Simulation summary

MgBe$_{15}$Se$_8$S$_8$ (Fmm2) / r2SCANh / computed band gap with spin-orbit coupling 3.42 eV / density 3.36 g/cm³ / energy above competing phases 39 meV/atom
RbErZnTe$_3$ (Cmcm) / HSE06 (remark: 4f levels left out) / computed band gap 2.10 eV
NiAgSn$_2$ (P-3m1) / r2SCAN+rVV10 / volume 19.5 Å³ per atom
Cu$_2$MgIn$_2$S$_5$ (Cm) / an optimally tuned hybrid (PBE-based) / tuned share of exact exchange at short range 24.8 % / spread of the Wannier function that it's tuned on 3.66 Å²
ordered ZnTe$_{0.5}$S$_{0.5}$ (I-42d) / r2SCAN+rVV10 / density 5.16 g/cm³ / cohesive energy 2.95 eV/atom
MgZn2S3 (Cmc21) / r2SCANh / net moment 0.00 μB per atom
InTa$_3$O$_9$ (C2/c) / HSE06 / least vertical distance from the electrons' band to the next, near its edge, in HSE06, up to 5 eV 0.16 eV
Ti$_4$NbN$_4$(001) surface (I4/m) / RPBE (remark: on (001), O next to Ti, H to N) / energy of H2O's fragments side by side in RPBE 0.12 eV
MgSi (P2$_1$/m), dilute limit of Cd doping / r2SCAN / heat of solution of Cd on Mg's site 0.50 eV / heat of solution of Cd on Mg's site at saturation 0.50 eV / change of volume by one atom of Cd on Mg's site 2.2 Å³
zinc peroxide(100) surface (Pa-3) / r2SCAN / surface energy 0.80 J/m²
TiNbGa (P6$_3$/mmc) / r2SCAN / density 7.17 g/cm³ / energy above competing phases -35 meV/atom / cohesive energy 5.12 eV/atom / states at Fermi level 0.40 per eV per atom
NdVGe$_3$(11-20) surface (P6$_3$/mmc) / r2SCAN / work function 4.44 eV
G-phase Ta$_6$Co$_{16}$Ge$_7$ / r2SCAN / density 11.61 g/cm³ / energy above competing phases 94 meV/atom / cohesive energy 5.40 eV/atom / states at Fermi level 0.54 per eV per atom
Rb$_2$Pd$_3$PtO$_6$ (R-3m), $\mathrm{V_{O}}$[0] / r2SCAN / change of the net moment by a vacancy 0.00 μB
MoRu$_3$ (P-6m2) / r2SCAN / shear modulus 151 GPa / Young's modulus 391 GPa
In$_2$GeTe$_4$ (I-4) / HSE06 / computed least direct gap 1.68 eV